Computed values

## thallium bismuth diselenide [R-3m], neutral Bi self-interstitial, 28-atom simulation cell, with respect to the elemental phases
PET-MAD-S 1.6 (machine-learned potential) results
defect formation energy: 2.04 eV

## Al4PAs2Sb [P3m1], neutral As vacancy (site 1 of 2), 32-atom cell, from the pure elements
MACE-MPA-0 (machine-learned potential) results
defect formation energy: 3.14 eV

## Ni2P [P31m], neutral Ni vacancy (11-fold site), 27-atom cell, P-rich
PET-OMAD-S (machine-learned potential) results
defect formation energy: -0.20 eV

## Zn2GaAl3O8 [R-3m], neutral vacant Zn site, 28-atom simulation cell, with respect to the elemental phases
BLYP results
defect formation energy: 6.29 eV

## Hf2CN [R-3m], neutral N self-interstitial, 28-atom simulation cell, with respect to the elemental phases
DFT (PBEsol) results
defect formation energy: 2.51 eV

## rhombohedral zinc thioindate, neutral antisite In on the Zn sublattice, 28-atom simulation cell, with respect to the elemental phases
rev-vdW-DF2 results
defect formation energy: 0.21 eV

## Y2CoGa8 [P4/mmm], neutral Ga vacancy (site 3 of 3), 33-atom cell, from the pure elements
SevenNet-0 (machine-learned potential) results
defect formation energy: 0.71 eV

## trisilver arsenide [P63/mmc], neutral vacant As site, in the silver-rich limit, using a cell of 24 atoms
PET-OMAD-S (machine-learned potential) results
defect formation energy: 0.97 eV

## W2SiGe [Pmm2], neutral vacant W site (next to 2 Ge and 4 Si), 32-atom simulation cell, with respect to the elemental phases
DFT-LDA results
remark: doubtful: it includes the strain energy of another functional's geometry
defect formation energy: 2.35 eV

## Pt2GeSi [P4mm], neutral antisite Ge on the Pt sublattice (next to 4 Ge and 2 Si), 32-atom simulation cell, with respect to the elemental phases
RPBE results
remark: doubtful: it includes the strain energy of another functional's geometry
defect formation energy: 3.88 eV

## γ-copper monoiodide, neutral vacant I site, in the copper-rich limit, using a cell of 32 atoms
DFT-LDA results
defect formation energy: 1.75 eV

## Pb7S6Se [C2/m], neutral Pb vacancy (site 4 of 4), 28-atom cell, from the pure elements
PET-OMAD-S (machine-learned potential) results
defect formation energy: 1.85 eV

## Fe3N [P6322], neutral C interstitial, 24-atom cell, N-rich
LAK results
remark: doubtful: it includes the strain energy of another functional's geometry
defect formation energy: 2.63 eV

## Ga2InP2As [Cm], neutral vacant P site, 30-atom simulation cell, with respect to the elemental phases
PET-OMat-S (machine-learned potential) results
defect formation energy: 2.70 eV

## MoSSe [Pnma], neutral vacant Mo site, 24-atom simulation cell, with respect to the elemental phases
rVV10 results
defect formation energy: 4.86 eV

## GeC7 [P-43m], neutral antisite C on the Ge sublattice, in the germanium-rich limit, using a cell of 64 atoms
DFT (r2SCAN) results
remark: doubtful
defect formation energy: -5.08 eV

## elemental silicon [Ia-3], neutral O interstitial, 32-atom simulation cell, with respect to the elemental phases
rSCAN results
remark: doubtful: it includes the strain energy of another functional's geometry
defect formation energy: -3.13 eV

## MgCdAl4O8 [F-43m], neutral O vacancy (next to 3 Al and 1 Mg), 28-atom cell, from the pure elements
DFT (PBE) results
defect formation energy: 6.60 eV

## Cd2SSe [R3m], neutral S vacancy (site 1 of 2), 32-atom cell, from the pure elements
PET-OMat-S (machine-learned potential) results
defect formation energy: 2.67 eV

## willemite-II trisilicon tetranitride [I-43d], neutral vacant N site, in the silicon-rich limit, using a cell of 28 atoms
PBEsol+D3(BJ) results
remark: doubtful: it includes the strain energy of another functional's geometry
defect formation energy: 3.43 eV

## Na3LiAl4O8 [C2], neutral O vacancy (site 3 of 4), 32-atom cell, from the pure elements
PBE+D4 results
remark: doubtful: it includes the strain energy of another functional's geometry
defect formation energy: 6.14 eV

## YCBr [C2/m], neutral antisite Br on the C sublattice, 24-atom simulation cell, with respect to the elemental phases
PET-OMat-S (machine-learned potential) results
remark: doubtful: it includes the strain energy of another functional's geometry
defect formation energy: 2.96 eV

## TaSnS4 [P-3m1], neutral H interstitial, 24-atom simulation cell, with respect to the elemental phases
PBE+D3(BJ) results
defect formation energy: 0.80 eV

## GaAl5As6 [P3m1], neutral H interstitial, 36-atom simulation cell, with respect to the elemental phases
DFT (PBEsol) results
defect formation energy: 1.46 eV